crystal & symmetry & system & method & result \\
\hline
orthorhombic La(CN$_{2}$)F & Cmcm, orthorhombic & - & DFT-HSE06 & volume 13.2 Å³ per atom \\
cubic LiCu$_{4}$FeO$_{8}$ & F$\bar{4}$3m, cubic & - & r2SCAN+U & largest atomic moment 3.72 μB; magnetisation 0.25 T; lead of parallel spins over the best other order -115 meV per magnetic atom \\
rhombohedral HfZrTaW$_{3}$ (01$\bar{1}$5) surface & R3m, rhombohedral & - & DFT-r2SCAN & surface energy 2.90 J/m² \\
KZnSb & P63/mmc & - & r2SCAN+rVV10 & net magnetic moment 0.00 μB per atom \\
brannerite-type CuV$_{2}$O$_{6}$ & C2/m, monoclinic & - & r2SCAN+U & density 4.39 g/cm³; energy above competing phases 1 meV/atom \\
HfFe6Al6 & Immm & - & r2SCAN+DMFT at 600 K with a fixed double counting, paramagnetic, with an assumed rate for phonons & resistivity at 600 K by DMFT 134 μΩ cm; Seebeck coefficient at 600 K by DMFT -0.3 μV/K \\
hexagonal Pr$_{2}$NCl (0001) surface & P6$_{3}$/mmc, hexagonal & - & r2SCAN+rVV10 & surface energy 0.83 J/m² \\
In2AlN3 & Cmc21 & - & r2SCAN+rVV10 & formation energy -0.58 eV per atom \\
tetragonal AgCd$_{2}$AlTe$_{4}$ & I$\bar{4}$2m, tetragonal & - & DFT-r2SCAN & density 5.49 g/cm³; energy above competing phases 1 meV/atom; cohesive energy 2.71 eV/atom \\
tetragonal Cu$_{2}$MgSnTe$_{4}$ & I$\bar{4}$2m, tetragonal & temperature: 300, carriers: electrons, doping: 19 & AMSET, without screening, in r2SCAN with spin-orbit coupling & mobility of electrons at 300 K by AMSET 772 cm²/(V s); Seebeck coefficient with 10¹⁹ electrons per cm³ at 300 K by AMSET -184 μV/K; peak power factor with electrons at 300 K by AMSET 15.8 μW/(cm K²) \\
orthorhombic Bi$_{2}$Ga$_{2}$Al$_{2}$O$_{9}$ & Pbam, orthorhombic & - & r2SCAN+U & density 6.64 g/cm³; energy above competing phases 13 meV/atom \\
triclinic KSb$_{2}$Se$_{4}$ (001) surface & P$\bar{1}$, triclinic & - & r2SCAN+rVV10 & surface energy 0.28 J/m² \\